{"compound": "AgPbCuTe3", "space_group": "P21/m", "method": "r2SCAN+rVV10", "density [g/cm^3]": 7.70, "ΔE vs. competing phases [meV/atom]": 84, "cohesive energy (E_coh) [eV atom⁻¹]": 3.11, "N(EF) [per eV per atom]": 0.19}